Computed values

| compound | case | theory | remark | Bader effective charge of the Zr being attacked [e] | QTAIM charge of the leaving O atom [e] | Bader charge of the oxygen from the molecule [e] | transferred-H Bader charge [e] |
|---|---|---|---|---|---|---|---|
| a-ZrO2 | reaction Zr-O + H2O → Zr-OH + H-O of one molecule with one Zr-O bond, in the pre-reaction complex at one representative 2.05 Å Zr–O bond, attacked Zr coordinated by 6 O, leaving O by 3 Zr at 99° and 125° to that bond | r²SCAN+rVV10 | a learned potential made the glass; other bonds change too | 2.68 | -1.32 | -1.32 | 0.63 |